{"formula": "CaPt2GeSi", "sg": "P4/nmm", "xc": "r2SCAN", "mean atoms-in-molecules (AIM) basin volume for Ca [Å³]": 13.2, "mean atoms-in-molecules (AIM) basin volume for Pt [Å³]": 24.4, "mean atoms-in-molecules (AIM) basin volume for Ge [Å³]": 16.3, "mean atoms-in-molecules (AIM) basin volume for Si [Å³]": 12.0}
{"formula": "Sr3RuN3", "sg": "Cmcm, orthorhombic", "xc": "r2SCAN", "conduction-band effective mass along a [m_0]": 0.61, "electron effective mass along c [m_0]": 5.4, "electron effective mass along b [m_0]": 9.1}
{"formula": "Nb2Pd8In", "sg": "C2/m, monoclinic", "xc": "r2SCAN", "ρλ along the worst axis [×10⁻¹⁶ Ω m²]": 26.2}
{"formula": "Ba2PdPaO6", "sg": "P4/mmm, tetragonal", "xc": "r2SCAN", "imaginary part of the interband dielectric function at 3 eV": 0.80, "imaginary part of the interband dielectric function at 5 eV": 3.7}
{"formula": "Ba2SrGe6", "sg": "Immm", "xc": "r2SCAN", "elastic stiffness C44 [GPa]": 24.1, "elastic stiffness C55 [GPa]": 7.8, "elastic stiffness C66 [GPa]": 17.3}
{"formula": "Th2In", "sg": "I4/mcm, tetragonal", "xc": "r2SCAN", "unscreened Drude ħω_p [eV]": 3.56, "lowest bare plasma energy over all polarisations [eV]": 3.17, "lowest plasmon energy ħω_pl [eV]": 13.10, "plasmonic quality factor −ε1/ε2 at 633 nm": 0.47, "αs (opaque sample) [%]": 29, "luminous transmittance T_lum for a 10 nm thin film [%]": 17}
{"formula": "YCuGa3", "sg": "I4mm, tetragonal", "xc": "r2SCAN", "bare plasma frequency ωpl [eV]": 4.75, "RMS Fermi velocity [×10⁵ m/s]": 7.76, "ρλ [×10⁻¹⁶ Ω m²]": 18.7, "minimum unscreened plasma frequency [eV]": 3.51, "largest principal plasma frequency [eV]": 5.27, "ρ × λ (best axis) [×10⁻¹⁶ Ω m²]": 16.5}
{"formula": "CaMg2Pd2", "sg": "P4/mbm, tetragonal", "xc": "r2SCAN", "enthalpy of formation [eV per atom]": -0.57}